Simulation summary

| Compound | Symmetry | System | Theory | Remark | Substitution energy E_sub [eV] |
|---|---|---|---|---|---|
| L12 TaRh₃ | - | substitutional ruthenium impurity at the tantalum site (Ru_{Ta}), 1 out of 8 | PBEsol | - | 3.31 |
| trigonal RhTeBr | P3m1, No. 156 | substitutional palladium impurity at the rhodium site (Pd_{Rh}), 1 out of 9 | PBEsol | doubtful: it includes the strain energy of another functional's geometry | 0.24 |
| tetragonal YScZn₆ | P4/mmm, No. 123 | substitutional mercury impurity at the zinc site (Hg_{Zn}) (next to 8 Zn), 1 out of 24 | PBEsol | - | 0.09 |
| triclinic PtAgCu₈Al₂ | P1, No. 1 | substitutional indium impurity at the silver site (In_{Ag}), 1 out of 4 | PET-OMAD-S (machine-learned potential) | - | -0.09 |